{"formula": "orthorhombic Ba₂WO₅", "sg": "No. 36", "xc": "DFT-r2SCAN", "ion-clamped dielectric constant": 3.61, "min ω_opt(Γ) [cm^-1]": 24, "wavenumber of the highest vibrational mode at the Brillouin zone center with TO–LO splitting [cm^-1]": 924, "mean infrared-active phonon frequency [cm^-1]": 115}
{"formula": "rhombohedral K₃Li₄Lu₇SnO₁₆", "sg": "No. 160", "xc": "DFT-HSE06", "ion-clamped dielectric constant": 3.19, "min ω_opt(Γ) [cm^-1]": -28, "wavenumber of the highest vibrational mode at the Brillouin zone center with TO–LO splitting [cm^-1]": 730}
{"formula": "orthorhombic PrHf₂F₁₁", "sg": "No. 72", "xc": "DFT-r2SCAN", "ion-clamped dielectric constant": 2.28, "lowest optic-mode frequency ω_opt,min [cm^-1]": 27, "wavenumber of the highest vibrational mode at the Brillouin zone center with TO–LO splitting [cm^-1]": 664, "highest principal index of refraction": 1.52, "maximum principal value of the hafnium Born effective charge tensor [e]": 5.35}
{"formula": "YTiRuO6", "sg": "P21/m", "xc": "HSE06, on the structure from r²SCAN", "ion-clamped dielectric constant": 5.29}
{"formula": "ScC2O4N2H4F", "sg": "P4/n", "xc": "DFT-HSE06", "ion-clamped dielectric constant": 2.31, "min ω_opt(Γ) [cm^-1]": 28, "wavenumber of the highest vibrational mode at the Brillouin zone center with TO–LO splitting [cm^-1]": 3654}
{"formula": "rhombohedral MgZn₂Ti₂Nb₂O₁₂", "sg": "No. 148", "xc": "DFT-HSE06", "ion-clamped dielectric constant": 4.56, "min ω_opt(Γ) [cm^-1]": 81, "wavenumber of the highest vibrational mode at the Brillouin zone center with TO–LO splitting [cm^-1]": 795}
{"formula": "rhombohedral SrPo₂O₂(BO₃)₂", "sg": "No. 166", "xc": "DFT-r2SCAN", "ion-clamped dielectric constant": 5.31}
{"formula": "cubic Y₃ScO₆", "sg": "No. 206", "xc": "r²SCAN0", "ion-clamped dielectric constant": 3.50, "min ω_opt(Γ) [cm^-1]": 129, "wavenumber of the highest vibrational mode at the Brillouin zone center with TO–LO splitting [cm^-1]": 659}
{"formula": "monoclinic La(N₃)F₂", "sg": "No. 11", "xc": "r²SCANh", "ion-clamped dielectric constant": 2.64, "min ω_opt(Γ) [cm^-1]": 100, "wavenumber of the highest vibrational mode at the Brillouin zone center with TO–LO splitting [cm^-1]": 2329}
{"formula": "rutile titanium dioxide", "sg": "No. 136", "xc": "r²SCAN+U", "ion-clamped dielectric constant": 6.65, "lowest optic-mode frequency ω_opt,min [cm^-1]": 109, "wavenumber of the highest vibrational mode at the Brillouin zone center with TO–LO splitting [cm^-1]": 811, "highest principal index of refraction": 2.72, "maximum principal value of the titanium Born effective charge tensor [e]": 7.25, "experiment": "electronic permittivity 7.37 (rutile, weighted mean over directions)"}
{"formula": "trigonal YCrWO₆", "sg": "No. 149", "xc": "HSE06, on the structure from r²SCAN", "ion-clamped dielectric constant": 4.38}
{"formula": "rhombohedral LiNb(BO₃)₂", "sg": "No. 148", "xc": "r²SCANh", "ion-clamped dielectric constant": 3.66, "min ω_opt(Γ) [cm^-1]": 153, "wavenumber of the highest vibrational mode at the Brillouin zone center with TO–LO splitting [cm^-1]": 1433}
{"formula": "tetragonal lithium lutetium fluoride", "sg": "No. 125", "xc": "DFT-r2SCAN", "ion-clamped dielectric constant": 2.30, "min ω_opt(Γ) [cm^-1]": 98, "wavenumber of the highest vibrational mode at the Brillouin zone center with TO–LO splitting [cm^-1]": 599}
{"formula": "monoclinic PbTi₃O₇", "sg": "No. 11", "xc": "r²SCANh", "ion-clamped dielectric constant": 5.56, "min ω_opt(Γ) [cm^-1]": 53, "wavenumber of the highest vibrational mode at the Brillouin zone center with TO–LO splitting [cm^-1]": 928}
{"formula": "triclinic Cr₂Ti₂O₇", "sg": "No. 2", "xc": "HSE06, on the structure from r²SCAN+U", "ion-clamped dielectric constant": 5.36}
{"formula": "monoclinic lithium triniobate", "sg": "No. 15", "xc": "DFT-HSE06", "ion-clamped dielectric constant": 4.77, "min ω_opt(Γ) [cm^-1]": 66, "wavenumber of the highest vibrational mode at the Brillouin zone center with TO–LO splitting [cm^-1]": 919}
{"formula": "orthorhombic NaAlTi₇O₁₆", "sg": "No. 25", "xc": "B3LYP", "ion-clamped dielectric constant": 3.78, "min ω_opt(Γ) [cm^-1]": 54, "wavenumber of the highest vibrational mode at the Brillouin zone center with TO–LO splitting [cm^-1]": 889}
{"formula": "Ti3Po2O10", "sg": "P1", "xc": "DFT-r2SCAN", "ion-clamped dielectric constant": 6.17, "min ω_opt(Γ) [cm^-1]": 42, "wavenumber of the highest vibrational mode at the Brillouin zone center with TO–LO splitting [cm^-1]": 792}
{"formula": "gamma-Be₂(BO₃)F", "xc": "DFT-r2SCAN", "ion-clamped dielectric constant": 2.21, "min ω_opt(Γ) [cm^-1]": 144, "wavenumber of the highest vibrational mode at the Brillouin zone center with TO–LO splitting [cm^-1]": 1461}
{"formula": "Ba2Ti2GeO8", "sg": "Cmm2", "xc": "DFT-r2SCAN", "ion-clamped dielectric constant": 3.43, "min ω_opt(Γ) [cm^-1]": -13, "wavenumber of the highest vibrational mode at the Brillouin zone center with TO–LO splitting [cm^-1]": 938}
{"formula": "beta-cristobalite SiO2", "sg": "I-42d", "xc": "DFT-r2SCAN", "ion-clamped dielectric constant": 2.13, "min ω_opt(Γ) [cm^-1]": 118, "wavenumber of the highest vibrational mode at the Brillouin zone center with TO–LO splitting [cm^-1]": 1259, "experiment": "SiO2 (amorphous): electronic permittivity 2.15 (high-frequency dielectric constant)"}
{"formula": "orthorhombic RbLuF₄", "sg": "No. 62", "xc": "DFT-r2SCAN", "ion-clamped dielectric constant": 2.18, "min ω_opt(Γ) [cm^-1]": -19, "wavenumber of the highest vibrational mode at the Brillouin zone center with TO–LO splitting [cm^-1]": 494}
{"formula": "Pb2TiO3(TeO3)", "sg": "R3", "xc": "DFT-HSE06", "ion-clamped dielectric constant": 5.11, "min ω_opt(Γ) [cm^-1]": 47, "wavenumber of the highest vibrational mode at the Brillouin zone center with TO–LO splitting [cm^-1]": 789}
{"formula": "Ba3TiO5", "sg": "Amm2", "xc": "DFT-r2SCAN", "ion-clamped dielectric constant": 4.46, "min ω_opt(Γ) [cm^-1]": 60, "wavenumber of the highest vibrational mode at the Brillouin zone center with TO–LO splitting [cm^-1]": 598, "mean infrared-active phonon frequency [cm^-1]": 105}